Relaxed structures from a DFT study of the gas-phase protolysis Pt(CH3)2(cod) + CH3CH2OH → Pt(CH3CH2O)(CH3)(cod) + CH4; cod: 1,5-cyclooctadiene

They can include metastable forms and fragments. Learned potentials proposed many of the starting structures.

A free molecule (11 C, 20 H, 1 O and 1 Pt atoms, singlet), relaxed in ωB97X-D3(BJ):
33
pbc="F F F"
Pt 0.219 0.226 -0.373
C 1.228 1.198 -1.858
H 1.652 0.456 -2.554
H 0.533 1.833 -2.431
H 2.05 1.831 -1.484
C -1.998 -1.477 -3.646
H -2.992 -1.177 -3.277
H -1.996 -1.4 -4.746
H -1.836 -2.531 -3.369
C -0.917 -0.595 -3.035
H -1.08 0.456 -3.351
H 0.07 -0.891 -3.443
O -0.955 -0.723 -1.639
C -1.217 -0.344 1.316
H -2.168 -0.365 0.775
C -0.352 -1.392 1.095
H -0.688 -2.173 0.407
C 0.918 -1.681 1.87
H 1.516 -2.377 1.262
H 0.675 -2.219 2.804
C 1.766 -0.431 2.178
H 2.81 -0.743 2.331
H 1.453 0.031 3.126
C 1.724 0.614 1.066
H 2.667 0.76 0.529
C 0.806 1.686 1.022
H 1.12 2.581 0.474
C -0.318 1.938 2.009
H -1.026 2.625 1.52
H 0.07 2.474 2.895
C -1.074 0.667 2.44
H -0.581 0.192 3.3
H -2.078 0.95 2.788

The reactants' complex (12 C, 24 H, 1 O and 1 Pt atoms, singlet), relaxed in ωB97X-D3(BJ):
38
pbc="F F F"
Pt 0.193 0.913 -0.128
C 1.649 1.247 -1.541
H 2.635 1.446 -1.085
H 1.396 2.096 -2.196
H 1.756 0.359 -2.188
C -1.175 1.298 -1.615
H -0.864 0.924 -2.604
H -2.176 0.889 -1.389
H -1.276 2.395 -1.71
C -1.279 -0.09 1.247
H -2.007 -0.52 0.553
C -1.329 1.279 1.447
H -2.117 1.832 0.925
C -0.627 2.051 2.543
H -1.246 2.054 3.459
H -0.565 3.1 2.212
C 0.793 1.546 2.863
H 0.757 0.719 3.586
H 1.35 2.354 3.36
C 1.568 1.109 1.63
H 2.328 1.807 1.266
C 1.627 -0.193 1.16
H 2.445 -0.444 0.476
C 0.885 -1.381 1.733
H 1.45 -1.791 2.59
H 0.875 -2.165 0.962
C -0.569 -1.084 2.152
H -0.614 -0.727 3.191
H -1.132 -2.029 2.129
C -0.081 -2.09 -3.594
H -0.561 -2.236 -4.576
H 0.77 -2.785 -3.514
H 0.311 -1.061 -3.559
C -1.073 -2.331 -2.466
H -1.931 -1.638 -2.559
H -1.475 -3.355 -2.521
O -0.48 -2.212 -1.178
H -0.212 -1.285 -1.062
